Computed values

[DD-r²SCAN] beta-Si3N4 (P63/m), Ag on Si's site, net spin 2 μB at charge -1 and 1 μB at charge -2 (remark: such values missed their lab check): relaxation energy in charge state -1, from the equilibrium geometry of charge state -2 = 0.60 eV, Huang–Rhys S of the final charge state -1 after a vertical transition at the geometry of charge state -2 = 11, energy of the effective phonon mode at charge -1, 1D configuration coordinate for the -1/-2 transition = 40 meV, relaxation energy in charge state -2, from the equilibrium geometry of charge state -1 = 0.63 eV, Huang–Rhys S of the final charge state -2 after a vertical transition at the geometry of charge state -1 = 12, energy of the effective phonon mode at charge -2, 1D configuration coordinate for the -1/-2 transition = 42 meV
[hybrid DFT (HSE06)] monoclinic HfO2 (P21/c), vacancy of O, on the O site with 3 Hf neighbours at a mean 2.08 Å, net spin 0 μB at charge +2 and 1 μB at charge +1 (remark: such values missed their lab check): relaxation energy in charge state +2, from the equilibrium geometry of charge state +1 = 1.27 eV, Huang–Rhys S of the final charge state +2 after a vertical transition at the geometry of charge state +1 = 43, energy of the effective phonon mode at charge +2, 1D configuration coordinate for the +2/+1 transition = 25 meV, relaxation energy in charge state +1, from the equilibrium geometry of charge state +2 = 1.26 eV, Huang–Rhys S of the final charge state +1 after a vertical transition at the geometry of charge state +2 = 42, energy of the effective phonon mode at charge +1, 1D configuration coordinate for the +2/+1 transition = 26 meV